With DFT (PBEsol), we obtain for AuGaAl (No. 99) a Debye temperature from elastic constants of 223.5 K.

Calculations on LuGaB4 (No. 65) with DFT (PBEsol) yield a Debye temperature from elastic constants of 562.1 K.

With MACE-MPA-0 (machine-learned potential), we obtain for CdZnGeO4 (Pmma) a Debye temperature from elastic constants of 427.8 K.

With GFN1-xTB (tight binding), we obtain for In3P2As (Cm) a Debye temperature from elastic constants of 234.0 K.

With PET-OMAD-S (machine-learned potential), we obtain for HgMg5S4Se2 (No. 8) a Debye temperature from elastic constants of 238.3 K.

With MACE-MPA-0 (machine-learned potential), we obtain for Y2Re4SiGeC2 (No. 38) a Debye temperature from elastic constants of 299.7 K.

With DFT (PBEsol), we obtain for In3PAsSb (Imm2) (remark: doubtful) a Debye temperature from elastic constants of 226.1 K.

With SevenNet-0 (machine-learned potential), we obtain for YSc4Al2N7 (No. 8) a Debye temperature from elastic constants of 724.3 K.

With MACE-MPA-0 (machine-learned potential), we obtain for MoW2O9 (No. 65) a Debye temperature from elastic constants of 554.7 K.

Calculations on SnPbTe2 (P4/mmm) with DFT (PBEsol) yield a Debye temperature from elastic constants of 204.9 K. As measured, Pb0.50Sn0.50Te (alloy, NaCl structure, Fm-3m) has a Debye temperature of 181.7 K (from elastic constants, from room-temperature elastic constants).

With DFT (PBEsol), we obtain for ZrMoIr2Si2 (No. 26) a Debye temperature from elastic constants of 426.0 K.

With PET-OMat-S (machine-learned potential), we obtain for Cs2RbGa9 (No. 119) a Debye temperature from elastic constants of 226.3 K.

With PET-OMat-S (machine-learned potential), we obtain for CoNiP2 (No. 51) a Debye temperature from elastic constants of 495.6 K.

With MACE-MPA-0 (machine-learned potential), we obtain for Ba2NaAgCu2O4 (No. 2) a Debye temperature from elastic constants of 200.4 K.

With PET-OMat-S (machine-learned potential), we obtain for Sc2AlIn3N6 (No. 10) a Debye temperature from elastic constants of 583.3 K.

With PET-OMAD-S+D3(BJ) (machine-learned potential), we obtain for Al5InP6 (No. 8) a Debye temperature from elastic constants of 443.7 K.

Calculations on Mg2ZnSiO5 (Cmme) with SevenNet-l3i5 (machine-learned potential) yield a Debye temperature from elastic constants of 616.7 K.

Calculations on RhNi4 (No. 71) with MACE-MPA-0 (machine-learned potential) yield a Debye temperature from elastic constants of 464.1 K.

With SevenNet-l3i5 (machine-learned potential), we obtain for HfTiN2O (No. 9) a Debye temperature from elastic constants of 485.1 K.

With DFT (PBE), we obtain for IrNiSi2 (No. 26) a Debye temperature from elastic constants of 402.2 K.

Calculations on KLi4TaO5 (P-1) with MACE-MPA-0 (machine-learned potential) yield a Debye temperature from elastic constants of 447.1 K.

Calculations on SnC2Si9 (P3) with GFN1-xTB (tight binding) yield a Debye temperature from elastic constants of 530.9 K.

With SevenNet-l3i5 (machine-learned potential), we obtain for Ba2SO5 (No. 12) a Debye temperature from elastic constants of 202.5 K.

Calculations on ZnCd3O4 (Pm-3m) with DFT (PBE) yield a Debye temperature from elastic constants of 357.3 K.

Calculations on W2Co2BAs (No. 31) with MACE-MPA-0 (machine-learned potential) yield a Debye temperature from elastic constants of 422.8 K.

With rigid-ion Morse (force field), we obtain for Sn3SiO8 (C2) a Debye temperature from elastic constants of 474.2 K.

With SevenNet-l3i5 (machine-learned potential), we obtain for MgCdZnCuO4 (No. 6) a Debye temperature from elastic constants of 314.6 K.

Calculations on LiAg2 (No. 164) with DFT (PBE) yield a Debye temperature from elastic constants of 218.2 K.

With DFT (PBE), we obtain for Ti2N2O (No. 36) a Debye temperature from elastic constants of 427.1 K.

With SevenNet-0 (machine-learned potential), we obtain for Ag2TaNbO6 (C2) a Debye temperature from elastic constants of 215.9 K.

Calculations on WTiO4 (No. 31) with DFT (PBEsol) yield a Debye temperature from elastic constants of 585.2 K.

With DFT (r2SCAN), we obtain for ZnCdO2 (P4/mmm) a Debye temperature from elastic constants of 418.4 K.